r2SCAN gives Pd$_{2}$AgSb$_{2}$ (C2/m, #12) a spectral width of the indefinite-permittivity range of 0.00 eV and an average interband ε₂ between 800 and 2500 nm of 45. r2SCAN shifted to the HSE06 gap predicts that RbSn$_{2}$(AsO$_{4}$)$_{3}$ (R$\bar{3}$c, #167) has a direct-transition absorption onset at α = 1 × 10⁴ cm⁻¹ of 5.15 eV, a calculated offset of the absorption onset above the band gap of 0.94 eV, a direct-transition absorption onset at α = 10 × 10⁴ cm⁻¹ of 5.79 eV, an absorption coefficient at 589 nm from direct transitions of 0.00 per μm and a theoretical maximum power conversion efficiency of a 0.5 μm thick solar cell from direct absorption of 0.0 %. r2SCAN+rVV10 predicts that Tl$_{3}$OI (P6$_{3}$/mmc, #194) has a ⟨q$_{Bader}$⟩(Tl) of 0.59 e, a ⟨q$_{Bader}$⟩(O) of -1.19 e and a ⟨q$_{Bader}$⟩(I) of -0.60 e. r2SCAN predicts that ZrCuAl$_{2}$ (P4/mmm, #123) has an average interband ε₂ between 800 and 2500 nm of 21.